Simulation summary

(10-11) Ni4Pd surface (R-3m, #166), t_film = 8.9 Å / DFT-PBE / work function: 4.78 eV